Calculated properties

formula, system, functional, remark, result
gaseous TiBr4, -, PBE0-D3(BJ), -, μ_D 0.00 D; HOMO energy -8.73 eV; calculated E_LUMO − E_HOMO 5.10 eV; zero-point energy (ZPE) 11.0 kJ mol⁻¹; standard entropy S° at 298 K 387 J/(mol K)
gaseous BH3(py), py: pyridine, PBE0-D3(BJ), -, magnitude of the dipole moment 6.50 D; HOMO level -7.32 eV; calculated ΔE_HOMO-LUMO 5.35 eV; zero-point energy (ZPE) 319.9 kJ mol⁻¹; standard entropy S° at 298 K 331 J/(mol K); harmonic vibrational frequency of the most intense IR band 2476 cm^-1
gaseous Ta(NtBu)Me3, -, PBE0-D3(BJ), -, magnitude of the dipole moment 0.47 D; HOMO level -6.93 eV; calculated ΔE_HOMO-LUMO 6.19 eV; zero-point energy (ZPE) 602.6 kJ mol⁻¹; standard entropy S° at 298 K 518 J/(mol K); harmonic vibrational frequency of the most intense IR band 1355 cm^-1
gaseous W(NtBu)(NMe2)2, name: (tert-butylimido)bis(dimethylamido)tungsten, ωB97M-V without VV10//ωB97X-D3(BJ), -, magnitude of the dipole moment 1.37 D
gaseous Mo(C5H5)(CF3)(CO)3 (CF3 has SMILES F[C-](F)F), "from the crystal with space group P1, 1 formula unit per primitive cell", rev-vdW-DF2, -, net dipole moment 5.82 D; lowest harmonic wavenumber 34 cm^-1; mean Mo-C bond length 2.223 angstrom
gaseous MoOCl2, -, PBE0-D3(BJ), -, μ_D 0.13 D; HOMO energy -7.51 eV; calculated E_LUMO − E_HOMO 4.01 eV; zero-point energy (ZPE) 13.8 kJ mol⁻¹; standard entropy S° at 298 K 337 J/(mol K)
gaseous Hf(NMe2)4(C2H4), -, PBE0-D3(BJ), -, magnitude of the dipole moment 0.18 D; HOMO level -5.78 eV; calculated ΔE_HOMO-LUMO 5.50 eV; zero-point energy (ZPE) 989.9 kJ mol⁻¹; standard entropy S° at 298 K 721 J/(mol K); harmonic vibrational frequency of the most intense IR band 2960 cm^-1
gaseous RuH4(PF3)3, -, ωB97X-D3(BJ), "a species has a lower, rearranged form", permanent electric dipole moment (μ) 0.34 D
gaseous TaO(OH), name: hydroxooxotantalum, ωB97M-V without VV10//ωB97X-D3(BJ), spin-contaminated, magnitude of the dipole moment 2.31 D
gaseous SiCl2, -, PBE0-D3(BJ), -, magnitude of the dipole moment 0.90 D; HOMO level -7.79 eV; calculated ΔE_HOMO-LUMO 4.89 eV; zero-point energy (ZPE) 7.3 kJ mol⁻¹; standard entropy S° at 298 K 282 J/(mol K); harmonic vibrational frequency of the most intense IR band 512 cm^-1
gaseous SiBr4, "from the crystal with space group P21/c, 4 formula units per primitive cell", rev-vdW-DF2, -, net dipole moment 0.00 D; lowest harmonic wavenumber 81 cm^-1; mean Si-Br bond length 2.211 angstrom
gaseous SnCl2(AsH3), -, PBE0-D3(BJ), -, magnitude of the dipole moment 4.40 D; HOMO level -7.36 eV; calculated ΔE_HOMO-LUMO 5.37 eV; zero-point energy (ZPE) 67.6 kJ mol⁻¹; standard entropy S° at 298 K 400 J/(mol K); harmonic vibrational frequency of the most intense IR band 880 cm^-1
gaseous As(NMe2)3, -, PBE0-D3(BJ), -, magnitude of the dipole moment 0.53 D; HOMO level -5.78 eV; calculated ΔE_HOMO-LUMO 5.54 eV; zero-point energy (ZPE) 648.7 kJ mol⁻¹; standard entropy S° at 298 K 493 J/(mol K); harmonic vibrational frequency of the most intense IR band 972 cm^-1
gaseous NbCl4, -, ωB97X-D3(BJ), -, permanent electric dipole moment (μ) 0.01 D
gaseous As(OH)2, name: dihydroxoarsenic, ωB97M-V without VV10//ωB97X-D3(BJ), -, magnitude of the dipole moment 2.00 D
gaseous GeMe3(OCH2CF3), "name: trimethyl(2,2,2-trifluoroethoxy)germane", ωB97M-V without VV10//ωB97X-D3(BJ), -, magnitude of the dipole moment 2.79 D
two-atom system of uncharged S and Ba in free space, "lowest electronic state located, positive if the negative end points away from Ba", scalar-relativistic r²SCAN, -, dipole moment at a separation of 0.6 Å 0.34 D; dipole moment at a separation of 0.7 Å 2.51 D; dipole moment at a separation of 0.8 Å 3.73 D; dipole moment at a separation of 0.9 Å 2.37 D; dipole moment at a separation of 1 Å 1.90 D; dipole moment at a separation of 1.1 Å 1.73 D
two-atom system of uncharged Se and Zr in free space, "lowest electronic state located, positive if the negative end points away from Zr", scalar-relativistic r²SCAN, -, dipole moment at a separation of 0.7 Å 2.39 D; dipole moment at a separation of 0.8 Å 2.38 D; dipole moment at a separation of 0.9 Å 2.15 D; dipole moment at a separation of 1 Å 1.82 D; dipole moment at a separation of 1.1 Å -0.07 D; dipole moment at a separation of 1.2 Å -2.69 D
gaseous GeCl2(C2H4), name: dichloro(ethylene)germanium, ωB97M-V without VV10//ωB97X-D3(BJ), -, magnitude of the dipole moment 3.38 D
gaseous SiCl3(OtBu), name: (tert-butoxy)trichlorosilane, ωB97M-V without VV10//ωB97X-D3(BJ), -, magnitude of the dipole moment 2.75 D
two-atom system of uncharged Fe and Ba in free space, "lowest electronic state located, positive if the negative end points away from Ba", scalar-relativistic r²SCAN, -, dipole moment at a separation of 1.3 Å 0.37 D; dipole moment at a separation of 1.4 Å 0.55 D; dipole moment at a separation of 1.5 Å 0.79 D; dipole moment at a separation of 1.6 Å 1.14 D; dipole moment at a separation of 1.8 Å 5.54 D; dipole moment at a separation of 2 Å 6.01 D
two-atom system of uncharged C and Ba in free space, "lowest electronic state located, positive if the negative end points away from Ba", scalar-relativistic r²SCAN, -, dipole moment at a separation of 1.6 Å 6.20 D; dipole moment at a separation of 1.8 Å 6.92 D; dipole moment at a separation of 2 Å 6.95 D
gaseous [BCl2(OEt)]2, -, PBE0-D3(BJ), -, magnitude of the dipole moment 0.01 D; HOMO level -8.47 eV; calculated ΔE_HOMO-LUMO 8.21 eV; zero-point energy (ZPE) 417.2 kJ mol⁻¹; standard entropy S° at 298 K 504 J/(mol K); harmonic vibrational frequency of the most intense IR band 897 cm^-1
gaseous MoF3, -, PBE0-D3(BJ), -, magnitude of the dipole moment 0.00 D; HOMO level -7.34 eV; calculated ΔE_HOMO-LUMO 4.68 eV; zero-point energy (ZPE) 15.2 kJ mol⁻¹; standard entropy S° at 298 K 312 J/(mol K); harmonic vibrational frequency of the most intense IR band 697 cm^-1
two-atom system of uncharged Ne and Cd in free space, "lowest electronic state located, positive if the negative end points away from Cd", scalar-relativistic r²SCAN, -, dipole moment at a separation of 3 Å -0.35 D
gaseous Hf(NMe2)4(CO), -, PBE0-D3(BJ), -, magnitude of the dipole moment 0.49 D; HOMO level -5.57 eV; calculated ΔE_HOMO-LUMO 4.57 eV; zero-point energy (ZPE) 871.3 kJ mol⁻¹; standard entropy S° at 298 K 677 J/(mol K); harmonic vibrational frequency of the most intense IR band 2961 cm^-1
gaseous [Ba(NMe2)2]2, -, PBE0-D3(BJ), -, magnitude of the dipole moment 7.21 D; HOMO level -4.04 eV; calculated ΔE_HOMO-LUMO 3.04 eV; zero-point energy (ZPE) 834.7 kJ mol⁻¹; standard entropy S° at 298 K 695 J/(mol K); harmonic vibrational frequency of the most intense IR band 2914 cm^-1
gaseous CH3CHNH, -, PBE0-D3(BJ), -, μ_D 2.07 D; HOMO energy -7.61 eV; calculated E_LUMO − E_HOMO 7.45 eV; zero-point energy (ZPE) 180.3 kJ mol⁻¹; standard entropy S° at 298 K 262 J/(mol K)
gaseous In(iBu)Cl2, -, PBE0-D3(BJ), -, magnitude of the dipole moment 4.53 D; HOMO level -8.07 eV; calculated ΔE_HOMO-LUMO 6.51 eV; zero-point energy (ZPE) 324.2 kJ mol⁻¹; standard entropy S° at 298 K 435 J/(mol K); harmonic vibrational frequency of the most intense IR band 357 cm^-1
two-atom system of uncharged B and Sc in free space, "lowest electronic state located, positive if the negative end points away from Sc", scalar-relativistic r²SCAN, -, dipole moment at a separation of 0.35 Å 2.09 D; dipole moment at a separation of 0.4 Å 1.76 D; dipole moment at a separation of 0.45 Å 1.43 D; dipole moment at a separation of 0.5 Å 1.20 D; dipole moment at a separation of 0.6 Å 1.49 D; dipole moment at a separation of 0.7 Å 2.44 D
gaseous GaMe2(OMe), -, PBE0-D3(BJ), -, magnitude of the dipole moment 1.65 D; HOMO level -7.46 eV; calculated ΔE_HOMO-LUMO 7.05 eV; zero-point energy (ZPE) 297.1 kJ mol⁻¹; standard entropy S° at 298 K 392 J/(mol K); harmonic vibrational frequency of the most intense IR band 1135 cm^-1
gaseous ZnEt2(NHMe2), name: (dimethylamine)diethylzinc, ωB97M-V without VV10//ωB97X-D3(BJ), -, magnitude of the dipole moment 3.75 D